First-principles data

Q: What does optB88-vdW give for chalcopyrite CdSnSb2 (+1.5% (001) biaxial strain)?
A: The theoretical band gap is 0.0 eV.

Task: estimate the PBEsol result for Si5C3Ge2 in Imm2 (+3% (001) biaxial strain).
Answer: theoretical band gap 0.0 eV

Task: estimate the HSE06 result for a 2D sheet of WO2.
Answer: theoretical band gap 2.1 eV

Q: What does RPBE give for ordered LiTa0.5Nb0.5O3 in R-3 (+3% axial strain along [11-20] at fixed cross-section)?
A: The theoretical band gap is 2.6 eV.

Q: What does GW (G₀W₀@PBEsol) give for Ga2AlAs3 in Imm2?
A: The theoretical band gap is 1.7 eV.

Task: estimate the HSE06+D3(BJ) result for Cs2SnI6 double perovskite.
Answer: theoretical band gap 0.7 eV

Task: estimate the HSE06@PBE result for ordered AlTe0.25Se0.25S0.5 in Pm.
Answer: theoretical band gap 2.3 eV

Q: What does PBE give for NbCrCN in P3m1 (cell parameters taken from NbMoCN) (remark: doubtful)?
A: The theoretical band gap is 0.0 eV.

Q: What does LDA give for Ni3Ga2Sn2 in Cm (+2% uniaxial strain along [100])?
A: The theoretical band gap is 0.0 eV.

Q: What does PBE give for ordered Mg1.5Zn1.5WN4 in Pm (+1.5% (001) biaxial strain)?
A: The theoretical band gap is 2.9 eV.

Task: estimate the HSE06@PBE result for CsAlO2 in Fd-3m.
Answer: theoretical band gap 6.2 eV

Q: What does HSE06 give for a sheet of SnGaSbSe4?
A: The theoretical band gap is 0.7 eV.

Task: estimate the r²SCANh result for Sb4GaVO10 in Cm.
Answer: theoretical band gap 3.1 eV

Q: What does AM05 give for wurtzite GaN in P6_3mc?
A: The theoretical band gap is 1.9 eV.
In the lab, GaN (P63mc) shows a band gap of 3.42 eV (direct).

Task: estimate the PBEsol result for L10 FePd in P4/mmm (at 2.5 GPa).
Answer: theoretical band gap 0.0 eV

Q: What does HSE06@PBE give for PbNbAsO6 in P312?
A: The theoretical band gap is 2.6 eV.

Q: What does r2SCAN give for ordered Hf0.25Zr0.75O2 in P-4m2 (+1.5% (100) biaxial strain)?
A: The theoretical band gap is 4.6 eV.

Task: estimate the PBE result for SnZr5N8 in F-43m.
Answer: theoretical band gap 0.9 eV

Task: estimate the LDA result for Al4N3As in P3m1.
Answer: theoretical band gap 0.0 eV

Task: estimate the HSE06@PBE result for ordered Sn0.25Ge0.25Si0.5O2 in C2 (+3% (001) biaxial strain).
Answer: theoretical band gap 5.1 eV

Task: estimate the PBE0@PBE result for wurtzite MgS.
Answer: theoretical band gap 5.2 eV

Q: What does HSEsol give for rhombohedral perovskite CsGeBr3?
A: The theoretical band gap is 0.8 eV.

Task: estimate the PBE result for a 2D sheet of Ta2SiSe2 (cell parameters taken from Ta2SiS2).
Answer: theoretical band gap 0.0 eV

Q: What does PBE give for ordered Ga0.5Al0.5N in Cm (+2.4% (001) biaxial strain)?
A: The theoretical band gap is 2.4 eV.